Calculated properties

## BaIrPtO6 (P312)
HSE results
maximum local spin moment: 1.272 μB